First-principles data

[MACE-MPA-0 (machine-learned potential)] Co₇Mo₃Ti₃ in R3m: incompressibility = 178 GPa
[PET-MAD-S 1.6 (machine-learned potential)] Cs₂LaTe₆YZn₂ in C2/m: incompressibility = 19 GPa
[GFN1-xTB (tight binding)] Ge₅Si₃Sn₄ in Cm: incompressibility = 68 GPa
[DFT (PBEsol)] GeMg₂N₄Si in Pc: incompressibility = 166 GPa
[rigid-ion Morse (force field)] cubic ZrO2 in Fm-3m: incompressibility = 303 GPa; vs experimental value: ZrO2 (cubic, Fm-3m): bulk modulus 239 GPa (film, nanostructure, nanocrystalline, 5-10 nm grains, stabilizer-free, derived from indentation, nanoindentation)
[DFT (PBE)] Cl₄Cs₃K in Im-3m: incompressibility = 15 GPa
[DFT (PBEsol)] Al₃AsGa₂P₄ in Cm: incompressibility = 83 GPa
[SevenNet-0 (machine-learned potential)] B₁₂CrMo₂ in Immm: incompressibility = 247 GPa
[PET-OMAD-S+D3(BJ) (machine-learned potential)] Bi₃SbSe₃Te₃ in Pm: incompressibility = 44 GPa
[PET-OMAD-S (machine-learned potential)] Ag2CuSn in P21/m: incompressibility = 100 GPa
[r2SCAN+D3(BJ)] BaHf₂O₆Sr in Amm2 (remark: doubtful): incompressibility = 168 GPa
[PET-MAD-S 1.6 (machine-learned potential)] Al₂Ru₃Sc in P-3m1: incompressibility = 178 GPa